1. In2B2AsP3 (space group Fmm2): PBEsol+D3 (remark: doubtful: it includes the strain energy of another functional's geometry) ΔE_mix vs. P-4m2 InBAs2 and P-4m2 InBP2 1.852 meV atom⁻¹